## orthorhombic CaCd2 (Imma, no. 74), r2SCAN structure, axes a < b < c
r2SCAN+SOC results
Sharvin conductance per unit area through the (111) plane: 0.489 ×10¹⁵ S/m²

## wet-chemical oxidation of the Si-H bond in a Si(SiH3)2(OH)-H cluster representing silicon by aqueous HO2⁻, 3 further explicit waters, etchant at 1 mol/L, multistep oxidation
DLPNO-CCSD(T)/CBS//B3LYP-D4 plus ωB97M-V/SMD solvation results
remark: this method missed its lab check; the change with temperature is unreliable
decadic logarithm of the Eyring–Polanyi rate per bond in s⁻¹ at 80 °C with etchant at 1 mol dm⁻³: 5.0

## gas-phase DEA reaction NbFCl3 + e⁻ → NbFCl2⁻ + Cl
r2SCAN-D4//ωB97X-D3(BJ) results
remark: not checked against measurements
thermochemical reaction threshold ΔE(0 K): 2.54 eV

## Sm-doped polar orthorhombic HfO2 (Pca2₁) with Sm on 12.5% of cation sites and charge-compensating vacancies on 3.12% of O sites, stress-free, one quasi-random Hf28Sm4O62 cell, uniform polarization reversal with the polar and spacer layers swapping roles
r²SCAN results
remark: the same calculation in r2SCAN+rVV10 missed its lab check; real films switch at far lower fields
ideal coercive field from the steepest point of the switching energy profile, forward: 10.2 MV/cm
intrinsic coercive field for backward switching, from the steepest slope of the energy path: 1.8 MV/cm